compound, space group, case, functional, remark, result
θ-Al2O3, C2/m, "vacancy of Al next to a vacancy of O, charge +1, spin 1, on the Al site with 4 O at a mean 1.77 Å and the O site with 3 Al at a mean 1.83 Å, about C1 symmetry", HSE06, -, total spin population on the Al atoms -0.03 electrons; total spin population on the O atoms 2.03 electrons
monoclinic HfO2, P21/c, "Al on Hf's site next to N on O's site, charge +1, spin 1/2, on the O site with 3 Hf at a mean 2.08 Å, about C1 symmetry", PBEsol on HSE06 geometries, this charge is never the stable one, total spin population on the Al atoms 0.00 electrons; total spin population on the Hf atoms 0.01 electrons; total spin population on the N atoms 0.68 electrons; total spin population on the O atoms 0.30 electrons
α-quartz SiO2, #154, "Al-As pair (AlSi–AsSi), charge +1, spin 1/2, about C1 symmetry", PBEsol on HSE06 geometries, "HSE06, which gave the structure, may spread the hole too far", total spin population on the Al atoms -0.01 electrons; total spin population on the As atoms 0.00 electrons; total spin population on the O atoms 1.02 electrons; total spin population on the Si atoms -0.01 electrons
bixbyite In2O3, Ia-3, "Al on In's site, charge +1, spin 1/2, on the In site with 6 O at a mean 2.19 Å, about C2 symmetry", PBEsol on HSE06 geometries, -, total spin population on the Al atoms -0.01 electrons; total spin population on the In atoms 0.00 electrons; total spin population on the O atoms 1.01 electrons
diamond cubic Si, Fd-3m, "Al on Si's site next to S on Si's site, charge 0, spin 1/2, about Cs symmetry", r²SCAN on HSE06 geometries, -, total spin population on the Al atoms 0.01 electrons; total spin population on the S atoms 0.06 electrons; total spin population on the Si atoms 0.93 electrons
InGaZnO4, P2/m, "Al on Ga's site next to interstitial F, Ga and Zn ordered in rows, charge +2, spin 3/2, about C1 symmetry", DD-PBE0 on HSE06 geometries, -, total spin population on the Al atoms -0.01 electrons; total spin population on the F atoms 0.03 electrons; total spin population on the Ga atoms -0.04 electrons; total spin population on the In atoms -0.01 electrons; total spin population on the O atoms 3.00 electrons; total spin population on the Zn atoms 0.03 electrons
2H-AlN, -, "substitutional Si impurity at the Al site (SiAl), charge 0, spin 1/2, about Cs symmetry", PBEsol on HSE06 geometries, this charge is never the stable one, total spin population on the Al atoms 0.41 electrons; total spin population on the N atoms 0.42 electrons; total spin population on the Si atoms 0.17 electrons
Si2N2O, Cmc21, "Al on Si's site next to interstitial H, charge -1, spin 1/2, about C1 symmetry", r²SCAN on HSE06 geometries, this charge is never the stable one, total spin population on the Al atoms 0.00 electrons; total spin population on the H atoms 0.83 electrons; total spin population on the N atoms 0.12 electrons; total spin population on the O atoms 0.06 electrons; total spin population on the Si atoms 0.00 electrons